Computed values

With LDA, we obtain for V₂TiZrN₄ in P2/m, #10 (under biaxial strain of +2.4% in the (001) plane) (remark: doubtful) a DOS within ~0.2 eV of E_F of 0.533 states/eV per atom, an E_strain of 18.17 meV atom⁻¹ and an average in-plane stress (tensile positive) of 12.44 GPa. Calculations on HfCr₂CN₂ in I4/mmm, #139 with GGA-PBEsol (remark: not the ground state) yield a DOS within ~0.2 eV of E_F of 0.659 states/eV per atom, a spin polarisation near the Fermi level of 60.14 % and a highest spin magnetic moment among all atomic sites of 2.347 μB. Calculations on SnPbAg₂S₄ in C2/m, #12 with GGA-PBEsol yield a DOS within ~0.2 eV of E_F of 0.217 states/eV per atom. With LDA, we obtain for TaScB₂ in Pmn2₁, #31 (uniaxial strain ε = +1.5% along [010]) a DOS within ~0.2 eV of E_F of 0.524 states/eV per atom. Calculations on SnAg₂Si in Pmn2₁, #31 with rev-vdW-DF2 yield a DOS within ~0.2 eV of E_F of 0.391 states/eV per atom. With LDA, we obtain for TiCuO₂ in R3m, #160 a DOS within ~0.2 eV of E_F of 0.502 states/eV per atom and a mean Fermi velocity ⟨v_F⟩ of 3.026 10⁵ m/s. Calculations on V2NbN3 in P-6 with PBEsol+SOC yield a DOS within ~0.2 eV of E_F of 0.293 states/eV per atom. With GGA-PBEsol, we obtain for MoW in Cmme, #67 (+1.6% (001) biaxial strain, out-of-plane dimension fixed) a DOS within ~0.2 eV of E_F of 0.554 states/eV per atom, an E_strain of 16.48 meV atom⁻¹ and an average in-plane stress (tensile positive) of 10.14 GPa.